r²SCAN+rVV10 predicts that the reaction Ge-O-H* + TiCl4 → Ge-O-TiCl3* + HCl (next cycle's ligand exchange; following O-H* + GeCl4 → O-GeCl3* + HCl and then O-GeCl3* + H2O → O-GeCl2(OH)* + HCl and then O-GeCl2(OH)* + H2O → O-GeCl(OH)2* + HCl and then O-GeCl(OH)2* + H2O → O-Ge(OH)3* + HCl; the grafted Ge is bonded to one O of the surface) on (101) surface of α-cristobalite SiO2 with 4.9 Q³ silanols per nm² (slab area 1.63 nm² per cell) has a H-Cl distance at the transition state (a bond that the reaction forms) of 1.46 Å, a Ti-O distance at the transition state (a bond that the reaction forms) of 1.88 Å, a O-H distance at the transition state (a bond that the reaction breaks) of 1.31 Å, a Ti-Cl distance at the transition state (a bond that the reaction breaks) of 2.76 Å and a lower bound on the transition state's imaginary frequency of 615 cm-1.